First-principles data

PBE0-D3(BJ)//ωB97X-D3(BJ) predicts that the gas-phase oxidative-addition pathway from Co(CH₂CHCH₂)(CO)₂ + NH₃ to CoH(CH₂CHCH₂)(NH₂)(CO)₂ (remark: the same calculation in ωB97M-V missed its lab check on transition metals' reaction enthalpies; a species has a lower, rearranged form; the path may end in a higher isomer of the product) has a reaction enthalpy at 298 K of 104.8 kJ/mol.

HSE06 on r2SCAN+rVV10 geometries gives polar orthorhombic Hf₀.₅Zr₀.₅O₂ (space group 29) with cation-site Al at 6.25% and compensating O vacancies on 1.56% of the O sublattice (Hf₁₅Zr₁₅Al₂O₆₃ SQS supercell, one configuration, matched to the polar phase's (001) plane at +1% biaxial strain, own lowest-energy orientation) (remark: not checked against measurements) a highest filled level relative to the polar Pca21 film's (aligned at the anions) of -0.01 eV and a lowest empty level relative to the polar Pca21 film's (aligned at the anions) of 0.02 eV.

RPBE predicts that diffusion of the pair of substitutional Ru and a vacancy on Si sites along the (112)[1-10] symmetric tilt grain boundary in C11b WSi2 (remark: not checked against measurements) has a segregation energy from the same defect in bulk WSi2 (negative if bound) of -2.39 eV.

RPBE on r2SCAN geometries gives Re diffusion by exchange with a vacancy in rhodium monosilicide (RhSi) [Pnma, #62] (Rh-site species + V_Rh pair, cell setting with b < a < c) (remark: not checked against measurements; activation energies built on it missed their lab check) a migration barrier (along [010]) of 2.81 eV, a upper bound on the migration barrier (within the (001) plane) of 2.96 eV, a upper bound on the migration barrier (in all three dimensions) of 3.65 eV and a top of the highest hop in which the guest moves (above the lowest guest-vacancy pair) of 2.81 eV.

r2SCAN on HSE06 geometries gives Nb on the Hf site adjacent to a N interstitial (Nb(Hf)–Nᵢ) in m-hafnium dioxide (charge +1, spin 1/2, about C1 symmetry, nucleus: N with 1 O at 1.33 Å, 1 Nb at 2.09 Å and 2 Hf at 2.21 to 2.46 Å, part of the defect and with the most spin) (remark: this charge is never the stable one; in a test radical the isotropic part was over 25% off the all-electron value) an isotropic ¹⁴N hyperfine coupling a of 31.6 MHz and an axial ¹⁴N hyperfine coupling b (A∥ = a + 2b) of 29.1 MHz.

r²SCAN predicts that an O atom (bonded to 3 In; 3.52 Å from the defect) at an O vacancy with one H 3.1 Å away (charge -1; as H on metal; the missing O was bonded to 4 In; the metals nearest to the vacant site are In at 1.7 Å, In at 1.9 Å, In at 2.2 Å, In at 3.1 Å and In at 3.7 Å) in non-crystalline In–Ga–Zn oxide with [In]:[Ga]:[Zn] = 10:1:1 (remark: such values missed their lab check; a learned potential made the glass; it may ionize in a larger cell; metals trap two of the electrons, and in HSE06 such forms are almost never as stable as charge +1) has a quadrupole coupling C_Q of ¹⁷O of 4.53 MHz and a field-gradient asymmetry η of 0.50.

RPBE on rescaled r2SCAN geometries gives B bound to the Ti vacancy in AlNTi₂ [P6₃/mmc, #194] (B surrounded by 4 Al and 5 Ti, one Al atom transferred from the Al to the Ti sublattice) (remark: not checked against measurements) a binding energy of interstitial B to the vacancy (positive if they attract, without zero-point energy) of 0.20 eV and a binding energy of interstitial B to the vacancy (positive if they attract, with zero-point energy from r2SCAN) of 0.24 eV.

HSE06//r2SCAN+rVV10 gives the removal of one surface atom as GaCl3(g) on GaN(0001), with NH2 on three in four of the top Ga atoms and NH3 on the rest, after replacing 8.6 NH2 per nm² by Cl (1.05 nm² cell) (remark: not checked against measurements; an upper bound; the polar slab has an unscreened field) a removal energy (at the easiest site found, with any ligands taken from the surface) of 3.58 eV.